{"compound": "a-SiO₂ surface, F surface density 4.1 nm⁻²", "system": "etch step (*O)3SiF + H(g) → (*O)2SiHF + *O• (H• breaking the Si-O back bond, from the Si side), initial Si site coordination: 1 F at 1.56 Å + 3 O at 1.61/1.62/1.63 Å, A_cell = 1.45 nm²", "method": "HSE06-D3(BJ)//r2SCAN+rVV10", "remark": "this method missed its lab check on barriers; one patch of a glass that a learned potential made; one site of one small amorphous model; semilocal DFT tends to lower or remove radicals' barriers; the surface is metastable, as it has a lower form", "ΔE‡ relative to the adsorbed state [eV]": 2.60, "ΔETS (relative to the separated reactants) [eV]": 2.57, "transition-state energy relative to the final state, ETS − EFS [eV]": 1.58, "overall barrier (largest rise from any state to a later one) [eV]": 2.60}